an added nitrogen atom in amorphous Ti35Al15N50 (mean of the model structures) was studied in r2SCAN meta-GGA (remark: not checked against measurements; a learned potential made the glass), where its zero-point correction to the solution energy at the most stable site from N2 gas equals 0.02 eV.
an added helium atom in amorphous MoN (mean of the model structures) was studied in r2SCAN meta-GGA (remark: not checked against measurements; a learned potential made the glass), where its zero-point correction to the solution energy at the most stable site (from He gas) equals 0.09 eV.